wurtzite GaN, Mn-B pair (Mn$_\text{Ga}$–B$_\text{Ga}$), charge +1, spin 3/2, about C1 symmetry, nucleus: Ga with 4 N at 1.94 to 1.98 Å, 3.12 Å from the atom with the most spin by HSE06 hybrid DFT (remark: the isotropic part lacks core polarization) => principal value of A(⁶⁹Ga) closest to zero 25.3 MHz, intermediate-magnitude principal value of the ⁶⁹Ga hyperfine tensor 25.8 MHz, gallium-69 hyperfine parameter along the principal axis of strongest coupling 30.2 MHz
monoclinic Ga$_{2}$O$_{3}$, Hf-Be pair (Hf$_\text{Ga}$–Be$_\text{Ga}$), charge +1, spin 1/2, on the Ga site with 4 O at a mean 1.84 Å and the Ga site with 6 O at a mean 2.00 Å, about C1 symmetry, nucleus: Ga with 4 O at 1.83 to 1.88 Å, 3.35 Å from the atom with the most spin by HSE06 hybrid DFT (remark: the isotropic part lacks core polarization) => principal value of A(⁶⁹Ga) closest to zero -2.42 MHz, intermediate-magnitude principal value of the ⁶⁹Ga hyperfine tensor -3.57 MHz, gallium-69 hyperfine parameter along the principal axis of strongest coupling -3.77 MHz